First-principles data

According to DFT-PBEsol, MgHgZn2Te2Se2 (P1) has a transverse elastic wave velocity in the polycrystal of 1.796 km/s and a θD from elastic constants of 198.5 K.

According to DFT (r2SCAN), ordered Cs₀.₅Rb₀.₅CaH₃ (Fm3̄m, No. 225) has a transverse elastic wave velocity in the polycrystal of 2.795 km/s and a θD from elastic constants of 343.4 K.